crystal & space group & system & theory & average outward displacement of the defect's nearest neighbors [angstrom] & largest displacement magnitude among host-lattice atoms [angstrom] \\
\hline
As1 Nb4 P3 & C2 & As$_{\mathrm{Nb}}^{0}$ defect (site 2 of 3), 32-site supercell & PBE & 0.059 & 0.117 \\